decomposition of adsorbed RuO(C₆H₆) to adsorbed RuO and adsorbed C₆H₆ on the Ru(101̄5) surface by RPBE//rev-vdW-DF2 (remark: this method puts whole depositions too far uphill; a bond is so stretched that an adsorbate may be little more than its pieces) => ΔE_rxn (species adsorbed separately) -0.37 eV